First-principles data

At the r2SCAN level, Fe3CoB3 [Pmc21] (remark: the magnetic order is undecided) shows a largest atomic moment of 2.65 μB.
According to r2SCAN, V5S6 [No. 182] has a largest atomic moment of 2.12 μB, a magnetisation of 0.07 T and a size of the spin polarisation at Fermi level of 92 %.
At the r2SCAN level, TaFe3 [Cmcm] shows a largest atomic moment of 2.79 μB, a magnetisation of 1.27 T and a size of the spin polarisation at Fermi level of 4 %.
According to r²SCAN+U+rVV10, CoInTeO5 [P21/m] has a largest atomic moment of 2.64 μB, a magnetisation of 0.00 T and a lead of parallel spins over the best other order of -19 meV per magnetic atom.
At the r2SCAN level, TiNbVSn [No. 47] shows a largest atomic moment of 1.79 μB, a magnetisation of 0.00 T, a size of the spin polarisation at Fermi level of 0.00 % and a lead of parallel spins over the best other order of -120 meV per magnetic atom.
According to r²SCAN+U, SrFeSi2O6 [No. 40] has a largest atomic moment of 3.42 μB, a magnetisation of 0.00 T and a lead of parallel spins over the best other order of -3 meV per magnetic atom.
At the r²SCAN+rVV10 level, MnCoIrSi [No. 216] shows a largest atomic moment of 3.41 μB, a magnetisation of 1.19 T, a size of the spin polarisation at Fermi level of 100 % and a lead of parallel spins over the best other order of 209 meV per magnetic atom.
According to r2SCAN, Ba3Ir2O9 [No. 166] has a largest atomic moment of 0.92 μB, a magnetisation of 0.00 T and a lead of parallel spins over the best other order of -139 meV per magnetic atom.
At the r2SCAN level, Co3WN5 [No. 156] shows a largest atomic moment of 1.33 μB, a magnetisation of 0.00 T, a size of the spin polarisation at Fermi level of 0.00 % and a lead of parallel spins over the best other order of -10 meV per magnetic atom.
According to r2SCAN, FeInO3 [No. 160] has a largest atomic moment of 3.68 μB, a magnetisation of 0.00 T and a lead of parallel spins over the best other order of -283 meV per magnetic atom.
At the r²SCAN+rVV10 level, Ti2VTeSe4 [No. 2] shows a largest atomic moment of 2.20 μB, a magnetisation of 0.00 T and a lead of parallel spins over the best other order of -20 meV per magnetic atom.
According to r²SCAN+rVV10, TiVMoSe5 [P-3] (remark: the magnetic order is undecided) has a largest atomic moment of 2.21 μB, a magnetisation of 0.00 T, a size of the spin polarisation at Fermi level of 3 % and a lead of parallel spins over the best other order of -49 meV per magnetic atom.